- Bi₂Mg₉Te₆ (P-4m2): r²SCAN+rVV10 mean atomic volume 32.6 Å³ per atom
- BaLaV₂O₆(1 0 2) surface (P4/mmm): r2SCAN meta-GGA vacuum work function 3.83 eV
- NaGdCr4S8 (Pmn21): r2SCAN meta-GGA E_f -1.34 eV/atom
- SrCa2LaNiFeNb2O12 (Cc): r2SCAN meta-GGA E_f -2.88 eV/atom
- NiRh₄Bi₅ (Cmcm): r²SCAN+rVV10 mean atomic volume 20.4 Å³ per atom
- C15 CaNi₂(1 1 1) surface: r2SCAN meta-GGA vacuum work function 2.70 eV
- Nd₄Cu₅O₁₁ (C2/m): r2SCAN meta-GGA (remark: 4f moments left out) net magnetization 0.00 Bohr magnetons per atom
- In₂Tc₂O₇ (Fd-3m): r2SCAN meta-GGA crystal density 7.01 g/cm³, decomposition energy (negative if stable) 43 meV atom⁻¹, E_coh 5.09 eV/atom
- Ti₂SnO₅ (P2₁/c): r²SCAN+rVV10 crystal density 5.03 g/cm³, decomposition energy (negative if stable) 24 meV atom⁻¹, E_coh 6.32 eV/atom
- PbY₂ZrO₆ (R3): r²SCANh calculated smallest direct gap 4.42 eV, crystal density 6.54 g/cm³, decomposition energy (negative if stable) 82 meV atom⁻¹
- lanthanum disilicate (C2/m): r2SCAN meta-GGA E_f -3.26 eV/atom
- cubic antiperovskite Ca₃AsN: diffusion Monte Carlo on cohesion (with LDA's fixed nodes) atomisation energy per atom calculated with diffusion QMC 3.89 eV/atom
- PdTiO3 (R-3): r²SCAN+U calculated smallest direct gap 1.18 eV
- IrTa₂O₇ (P2₁/c): r²SCAN+rVV10 E_f -2.47 eV/atom
- Li₂Ba₈Mn₂WTe₃O₂₄ (R3m): r²SCAN+U max. atomic moment 4.19 μ_B, magnetic polarization J 0.00 T, energy of the lowest non-ferromagnetic order relative to the ferromagnetic state -8 meV per magnetic atom
- ZrFe₄Be₈ (I4/mmm): r2SCAN meta-GGA max. atomic moment 2.02 μ_B, magnetic polarization J 0.00 T, modulus of the electron spin polarization P(E_F) 0.00 %, energy of the lowest non-ferromagnetic order relative to the ferromagnetic state -45 meV per magnetic atom
- Li₂FeVO₄ (I-4m2): r²SCAN+U net magnetization 0.00 Bohr magnetons per atom
- TiZnSn6 (Aea2): r2SCAN meta-GGA crystal density 6.92 g/cm³, decomposition energy (negative if stable) 185 meV atom⁻¹, E_coh 3.14 eV/atom, DOS(E_F) 0.57 per eV per atom
- WTc₃O₁₂ (Im-3m): r2SCAN meta-GGA calculated band gap 0.00 eV
- ordered Sn₀.₅Ge₀.₅S (P2₁): HSE06 with spin-orbit coupling calculated band gap 2.08 eV
- Cs5Ca10Br2Cl2F21 (C2): r2SCAN meta-GGA shear modulus G 25 GPa, modulus of elasticity in tension 64 GPa
- Al2VO4 (I-42d): r²SCAN+U net magnetization 0.00 Bohr magnetons per atom
- Hf₂TaC₂N(1 1 0) surface (P4/nmm): r2SCAN meta-GGA E_surf 1.72 J/m^2
- FeAl15C12 (R3m): r2SCAN meta-GGA shear modulus G 115 GPa, modulus of elasticity in tension 281 GPa